Computed values

Cs2TeBr6(100) (Fm-3m) covered by KZnF3(100) (Pm-3m) was studied in r2SCAN+rVV10 with HSE06 band edges, where its valence offset (film less substrate) equals -2.99 eV and its conduction offset (film less substrate) equals 0.95 eV.
Fdd2 Sr3As4(110) on P63mc InN(11-20) was studied in r2SCAN+rVV10, where its work of separation equals 1.38 J/m², its shortest distance across equals 1.94 Å and its interface dipole equals -0.90 eV.
Within r2SCAN meta-GGA, crystalline CrIr on an a-HfO2 substrate, with 7 O/nm² at the interface (remark: a learned potential made the glass; this method failed its lab check) is found to have an effective work function of 5.130 eV.
the TiC(100) (Fm-3m)/YGe(001) (Cmcm) interface was studied in r2SCAN+rVV10, where its work of separation equals 1.87 J/m², its shortest distance across equals 1.94 Å and its contact potential equals 1.37 eV.
the TaS2(0001) (P63/mmc)/Sb2Te(0001) (P-3m1) interface was studied in r2SCAN+rVV10, where its work of separation equals 0.43 J/m², its shortest distance across equals 3.11 Å and its contact potential equals 1.75 eV.
Within r2SCAN+rVV10 with HSE06 band edges, CuNbO3(110) (C2/m) covered by MgO(100) (Fm-3m) is found to have a valence offset (film less substrate) of -1.28 eV and a conduction offset (film less substrate) of 3.17 eV.
Within r2SCAN+rVV10 with HSE06 band edges, CdP2(100) (Pna21) covered by RbH(100) (Fm-3m) is found to have a valence offset (film less substrate) of -1.16 eV and a conduction offset (film less substrate) of 0.62 eV.
the Ni3S2(10-11) (R32)/Cu2CdSnTe4(001) (I-42m) interface was studied in r2SCAN+rVV10, where its shortest distance across equals 2.33 Å and its interface dipole equals 0.02 eV.